formula & symmetry & case & method & remark & result \\
\hline
CuAg3I4 & P-43m & - & DFT (PBEsol) & doubtful & static relative permittivity 7.5 \\
CdMgO3Zn & P3m1 & neutral V(Mg) center, 24-atom supercell, referenced to the pure elements & DFT (PBE) & - & formation enthalpy 7.98 eV \\
CaF2Na2O & P4/mmm & Cd(Na) center, substitution level 1/8 & DFT (PBEsol) & - & calculated largest spacing between adjacent energy levels near the Fermi level 1.725 eV; calculated energy separation between the highest filled and lowest empty states 0.000 eV \\
ordered Mg0.5Zn1.5Cd3In3 & P1 & - & DFT (PBEsol) & - & mass per unit volume 7.608 g/cc; mean nearest-neighbour distance 2.865 Å; lattice parameter along the a axis 5.726 Å; unit-cell parameter b 7.516 Å; cell parameter along the c axis 8.337 Å; average distance between Mg and its 12 nearest neighbours 3.165 Å \\
AlAs4BGa2 & P3m1 & (11-20) surface plane, film 9.6 angstroms in thickness & DFT (PBEsol) & - & E_surf 0.45 J/m² \\
w-BN & P63mc & (11-20) surface, 5.1 Å film & DFT (PBEsol) & - & VBM depth below vacuum 6.63 eV \\
CSi3 & C2/m & - & DFT (PBE) & - & density of states within about 0.4 eV of the Fermi energy 0.136 states/eV per atom \\
epsilon-Au3In & - & - & PET-OMat-S (machine-learned potential) & - & formation energy from the elements -0.14 eV/atom \\